First-principles data

| Formula | Symmetry | System | Functional | Remark | Result |
|---|---|---|---|---|---|
| Li₄InVO₆ | Cm | - | LAK | doubtful | hole effective mass (harmonic mean over directions) 2.462 m_0 |
| InGaAl₃N₅ | R3m | -1% biaxial strain in the (0001) plane | PBE | - | εzz (z normal to the (0001) plane) 0.410 % |
| TiCoSi | P6̄2m | - | PBEsol | - | density of states within about 0.2 eV of the Fermi energy 0.725 states/eV per atom |
| Cu2AgSn | Fm-3m | +2.25% biaxial strain in the (001) plane | PBEsol | - | density of states within about 0.2 eV of the Fermi energy 0.223 states/eV per atom; mean Fermi velocity ⟨vF⟩ 11.86 10⁵ m/s; strain-induced change in total energy 0.917 meV/atom; mean in-plane stress σ∥ (positive = tensile) 0.228 GPa |